Calculated properties

## cubic Y2O3 (Ia-3), Al on Y's site next to Ge on Y's site, charge 0, spin 1/2, on the Y site with 6 O at a mean 2.28 Å and the Y site with 6 O at a mean 2.28 Å, about C1 symmetry
r²SCAN on HSE06 geometries results
remark: this charge is never the stable one
net spin on all the Al atoms: 0.00 electrons
net spin on all the Ge atoms: 0.48 electrons
net spin on all the O atoms: 0.48 electrons
net spin on all the Y atoms: 0.03 electrons

## RuSi (Pm-3m), interstitial I, most stable site, I takes a site of Si and pushes that atom out, I next to 8 Ru and 7 Si, host Si displaced off the lattice sites, I taken from I2 gas
PBEsol on rescaled r²SCAN geometries results
remark: not checked against measurements; the small cell strains the interstitial, raising its energy
solution energy (without zero-point energy): 11.51 eV
solution energy (with zero-point energy from r2SCAN): 11.53 eV

## indium gallium zinc oxide (ZnInGaO4) (R3m, No. 160), substitutional platinum on the indium site (Pt_{In}), ordered model, charge +1
PBEsol (partly with r²SCAN force constants) + T-matrix results
remark: not checked against measurements; the defect's scattering is probably a little low; a charged defect's resonance can depend on the cell's size; the real, disordered material conducts heat much less well
lowest resonant phonon-scattering frequency (sharp or broad, from the scattering phase shifts): 2.4 THz

## bare Mo(110), gain peak (mostly the bend of CH bonded to two C and N) in the infrared difference spectrum (after less before, reacting groups only, field normal to the surface, 20 cm-1 line width) of the step SiH3(NiPr2) → SiH3* + NiPr2*, 1.1 nm² cell
r²SCAN+rVV10 results
remark: such values missed their lab check in r2SCAN+rVV10; the product may have lower forms
harmonic wavenumber: 1334 cm-1

## supported Ta_4 cluster on bare RuAl(110), unreacted with the surface
RPBE results
remark: the same calculation in r2SCAN+rVV10 missed its lab check
energy of the heaped or upright form less the flat-lying form: 1.64 eV

## germanium (Ge), substitutional gold dopant (Au_{Ge}), at the measured lattice, charge 0, spin 1/2, about Cs symmetry, nucleus: Ge with 4 Ge at 2.44 to 2.45 Å, 4.0 Å from the atom with the most spin, mean of 2 alike
DD-PBE0 on HSE06 geometries results
remark: sensitive to the k-mesh; the isotropic part lacks core polarization
isotropic ⁷³Ge hyperfine coupling a: -3.69 MHz
axial ⁷³Ge hyperfine coupling b (A∥ = a + 2b): -0.93 MHz

## monoclinic hafnium oxide (P21/c, No. 14), magnesium–titanium complex (Mg_{Hf}–Ti_{Hf}), net spin 0 μB at charge 0 and 1 μB at charge -1, in a metastable form at charge -1
DD-r²SCAN results
remark: one charge is never the lowest (negative U); the host also self-traps holes; such values missed their lab check
vertical emission energy if radiative (hole capture at charge -1): 2.88 eV
vertical photoionization energy (hole release from charge 0): 5.21 eV

## gallium arsenide (GaAs), platinum in an interstitial position (Pt_{i}), net spin 1 μB at charge +1 and 0 μB at charge 0
r2SCAN results
remark: from an extrapolated curve; such values missed their lab check
relaxation energy (charge +1, from the geometry of charge 0): 0.12 eV
Huang Rhys factor (charge +1, from the geometry of charge 0): 14

## Mn2 adsorbed on single-layer 1T-HfS2, lowest flat-lying form
r²SCAN+rVV10 results
shortest Mn-Mn distance within the cluster: 2.56 Å
shortest distance to a surface S atom: 2.38 Å
net Bader charge on the cluster: 1.46 e
net Hirshfeld spin moment on the cluster: 0.2 μB
adhesion energy against the free cluster frozen in this shape (positive if bound): 3.59 eV

## reaction Rh(CH2CHCHCH2)(Cp)* → Rh(Cp)* + CH2CHCHCH2* on Rh(211) precovered with 7.3 CO per nm², 1.78 nm² cell
harmonic transition-state theory on RPBE//rev-vdW-DF2 results
remark: the saddle has no imaginary mode on a rigid slab; a lower path may have been missed; may be too fast, as any rise to the separated fragments isn't counted
log10 of the forward rate constant in s⁻¹ (200 °C): 9.5
log10 of the forward rate constant in s⁻¹ (300 °C): 10.0
log10 of the forward rate constant in s⁻¹ (400 °C): 10.3
log10 of the reaction probability per collision from the gas (300 °C, if the layer doesn't block it): -8.6

## indium arsenide (InAs), substitutional cadmium on the indium site (Cd_{In}), charge -1, no free-carrier scattering, 1e20 defects/cm³
PBEsol (partly with r²SCAN force constants) + T-matrix and Boltzmann transport results
remark: the same calculation in r2SCAN missed its lab check on dopants that give free carriers; the defect's scattering is probably a little low; the host's gap nearly or wholly closes in this functional
mean phonon-defect scattering rate from the force-constant change alone (0.5 THz): 0.020 ns⁻¹
mean phonon-defect scattering rate from the force-constant change alone (1 THz): 1.5 ns⁻¹
mean phonon-defect scattering rate from the force-constant change alone (1.5 THz): 21 ns⁻¹
mean phonon-defect scattering rate from the force-constant change alone (2 THz): 23 ns⁻¹

## bare GaN(10-10) surface, ordered monolayer of the thiol C11H24OS (R-SH → RS* + H*, R = 11-hydroxyundecyl, H* on a surface anion), 4.06 molecules per nm², 2 per cell
BEEF-vdW on rev-vdW-DF2 geometries results
remark: this kind of calculation missed its lab check; such changes were mostly too negative
change in work function on coating (the step in the vacuum level, with no band bending): -0.85 eV